Simulation summary

## CuAgSb [F-43m, No. 216]
HSE06 results
remark: doubtful: it includes the strain energy of another functional's geometry
ΔHf: 0.18 eV per atom